Within RPBE, Ti2NbN3 [Immm] (remark: doubtful: it includes the strain energy of another functional's geometry) is found to have an E_f of -1.25 eV atom⁻¹. Within PET-OMAD-S (machine-learned potential), Sn₃SeTe₂ [P3̄m1, no. 164] is found to have an E_f of -0.34 eV atom⁻¹. Within PBE+D3(BJ), Zn₂CdMgO₄ [Pm, no. 6] is found to have an E_f of -1.68 eV atom⁻¹. Within DFT-PBEsol, ordered MgS₀.₂₅Se₀.₇₅ [P6̄m2, no. 187] is found to have an E_f of -1.25 eV atom⁻¹. Within PBE+D3(BJ), Se₅S [C2, no. 5] is found to have an E_f of 0.00 eV atom⁻¹. Ga₃InAl₂As₂N₄ [P1, no. 1] was studied in rSCAN (remark: doubtful: it includes the strain energy of another functional's geometry), where its E_f equals -0.56 eV atom⁻¹. Within rVV10, a sheet of HfZrSe2Te2 [P2/m] (1 layer) is found to have an E_f of -0.93 eV atom⁻¹. Within DFT-PBEsol, pyrite platinum diphosphide is found to have an E_f of -0.79 eV atom⁻¹.